DFT results

dissociation step *CFCO → *CF + *CO on the (0001) facet of Ru; optB88-vdW//rev-vdW-DF2 (remark: not checked against measurements); reaction energy at infinite separation of the adsorbed species: -1.40 eV